Computed values

| Crystal | Space group | Theory | Result | lab value |
|---|---|---|---|---|
| vaesite (NiS$_{2}$) | - | r2SCAN+D4 | spin moment of Ni 1.29 μB | ordered moment = 1.17 μB (for Ni) |
| chalcopyrite CdGeP$_{2}$ | I$\bar{4}$2d | revPBE+D3 | lattice constant a 5.715 Å; lattice constant c 10.711 Å | a = 5.741, c = 10.775 Å (chalcopyrite, 298 K) |